{"formula": "monoclinic Tl₆Ti₂O₆S", "sg": "C2/m", "case": "element: S", "xc": "r2SCAN, initial state alone", "mean initial-state S 2p3/2 core-level binding energy [eV]": 159.72, "largest initial-state S 2p3/2 core-level shift between any two sites [eV]": 0.00}